{"formula": "CaF2(110) [Fm-3m]/Sr3V2O8(01-12) [R-3m] heterojunction", "xc": "r2SCAN+rVV10 with HSE06 band edges", "valence band lineup (CaF2 measured from Sr3V2O8) [eV]": -2.46, "conduction band lineup (CaF2 measured from Sr3V2O8) [eV]": 1.80}
{"formula": "GaSe(0001) [P-6m2] on MoS2(0001) [P63/mmc]", "xc": "r2SCAN+rVV10", "ideal work of separation (W_sep) [J/m^2]": 0.265, "shortest film–substrate distance [Å]": 3.54, "interface dipole potential [eV]": -0.0799}
{"formula": "Fm-3m Cu(111) on P6/mmm NdGa2(10-11), fit 2", "xc": "r2SCAN+rVV10", "ideal work of separation (W_sep) [J/m^2]": 2.51, "shortest film–substrate distance [Å]": 2.38, "Φ(Cu) − Φ(NdGa2) [eV]": 1.05}
{"formula": "WSi2(001) [I4/mmm] on ZnS(110) [F-43m]", "xc": "r2SCAN+rVV10", "shortest film–substrate distance [Å]": 2.26, "interface dipole potential [eV]": -0.0279}
{"formula": "TiO2(100) [P42/mnm]/ZnSiO3(110) [C2/c] heterojunction, lattice match 2", "xc": "r2SCAN+rVV10 with HSE06 band edges", "valence band lineup (TiO2 measured from ZnSiO3) [eV]": 0.690, "conduction band lineup (TiO2 measured from ZnSiO3) [eV]": -1.49}
{"formula": "PbClF(001) [P4/nmm] on BaCu2O2(001) [I41/amd]", "xc": "r2SCAN+rVV10", "ideal work of separation (W_sep) [J/m^2]": 0.612, "shortest film–substrate distance [Å]": 2.21, "interface dipole potential [eV]": 1.04}
{"formula": "P63/mmc MoTe2(0001) on P-3m1 Ge2As2Te5(0001)", "xc": "r2SCAN+rVV10", "ideal work of separation (W_sep) [J/m^2]": 0.283, "shortest film–substrate distance [Å]": 3.80, "interface dipole potential [eV]": -0.0236}
{"formula": "ordered In0.8Ga0.2N", "sg": "Cmc21, orthorhombic", "xc": "r2SCAN", "formation enthalpy [eV atom⁻¹]": -0.19}